First-principles data

Q: What does r2SCAN give for cleavage fracture on (10-14) planes in SiC [P63mc] (4H polytype) (remark: this method missed its lab check; may depend on the slab's thickness; leaves out plastic flow and lattice trapping)?
A: The Griffith mode-I fracture toughness (lowest over the crack front's directions) is 1.76 MPa m^0.5 and the Griffith mode-I fracture toughness (highest over the crack front's directions) is 1.82 MPa m^0.5.

Q: What does r2SCAN give for cleavage fracture on (10-10) planes in Hf [P63/mmc] (remark: this method missed its lab check; r2SCAN probably overstates the clean faces' magnetism; leaves out plastic flow and lattice trapping)?
A: The Griffith mode-I fracture toughness is 0.84 MPa m^0.5.